DFT results

crystal	symmetry	case	method	theoretical E_gap (HOMO-LUMO) [eV]
Ga2AlPSb2	P1	-	LDA	0.170
ordered GaAs0.5Sb0.5	P3m1, No. 156	Al incorporated on the Ga sublattice (AlGa) (next to 4 Sb), 1 in 16	GGA-PBEsol	0.000